| compound | symmetry | theory | formation enthalpy [eV per atom] |
|---|---|---|---|
| Rb2MnZrSe4 | Fddd | r2SCAN+rVV10 | -1.36 |
| Ba2Pd4InGe3 | P-4m2 | r²SCAN | -0.67 |
| Ti5Mn4Pd | P4/mmm | r²SCAN | -0.24 |
| CsAtCl6 | R-3m | r2SCAN+rVV10 | -1.01 |
| Y2Pd4Ga3Ge | P-4m2 | r²SCAN | -0.82 |
| RbAg2ZrBr8 | P-1 | r2SCAN+rVV10 | -1.13 |
| Eu3AuO6 | P-1 | r²SCAN | -2.47 |
| Sc3Ru2Cu | P4/mmm | r²SCAN | -0.53 |
| CaPd2Sn | P6_3/mmc | r²SCAN | -0.75 |
| PbReO4I | Pmn21 | r²SCAN | -1.52 |
| Pd5Au6 | Cmmm | r²SCAN | -0.01 |
| Nb2PtN | Cmcm | r²SCAN | -0.97 |
| MgAg5Ga6 | C2/m | r²SCAN | 0.03 |
| Y7AsP5 | Cmcm | r²SCAN | -1.72 |
| Sc2RhAg | Fm-3m | r²SCAN | -0.62 |
| RbAuSe | Pmma | r2SCAN+rVV10 | -0.81 |